Calculated properties

When a neutral B monovacancy (3-fold site) in K3B6O10Cl in R3m, no. 160 (60-atom supercell) is calculated with r2SCAN+D4, the total spin moment per cell is 1 Bohr magnetons and the largest local magnetic moment (spin contribution) is 0.633 Bohr magnetons.
We ran DFT-PBEsol on intermetallic Co5Pd in P-3m1, no. 164 and found that its bulk modulus B0 is 230 GPa.
We ran hybrid DFT (HSE06) on the lutetium bismuth oxide LuBiO3 in Pnma, no. 62 and found that its lattice parameter a is 6.143 Å, its unit-cell parameter b is 8.288 Å, its c-axis lattice parameter is 5.683 Å, its crystal density is 9.917 g/cm³, its mean nearest-neighbour (NN) spacing is 2.189 Å and its min. internuclear distance is 2.155 Å.
When neutral Pt on the As site in yttrium platinum arsenide YPt5As in P4/mmm, no. 123 (relative to the pure elements, supercell of 28 atoms) is calculated with rev-vdW-DF2 (remark: doubtful: it includes the strain energy of another functional's geometry), the formation energy is 1.6 eV.